DFT results

half-Heusler RuVSb
functional: r2SCAN
energy of formation: -0.32 eV per atom